Computed values

AuIn2 [Fm-3m], +0.8% biaxial strain in the (001) plane / PBEsol / ρ_calc: 10.06 g cm⁻³ / mean distance to the closest neighbouring atom: 2.838 Å / shortest Au–neighbor distance in the first coordination shell: 2.838 Å / longest Au bond length in the first coordination shell: 2.838 Å / strain component in the direction normal to (001): -1.119 %; vs measured: unstrained AuIn2 (Fm-3m): density 10.3 g/cm³
B2 MoW [Pm-3m] / PBEsol / ρ_calc: 14.97 g cm⁻³ / mean distance to the closest neighbouring atom: 2.722 Å / average bond length from Mo to its 8 closest atoms: 2.722 Å / average bond length from W to its 8 closest atoms: 2.722 Å
cubic Na₄Br₃F [Pm3̄m] / PBEsol / ρ_calc: 3.090 g cm⁻³ / mean distance to the closest neighbouring atom: 2.867 Å / lattice parameter a: 5.733 Å / average bond length from F to its 6 closest atoms: 2.867 Å / average bond length from Br to its 6 closest atoms: 2.867 Å
cubic WZr₃N₄ [Pm3̄m] / r2SCAN / ρ_calc: 9.252 g cm⁻³ / mean distance to the closest neighbouring atom: 2.259 Å / lattice parameter a: 4.517 Å / average nearest-neighbor distance at the 6-coordinate W site: 2.259 Å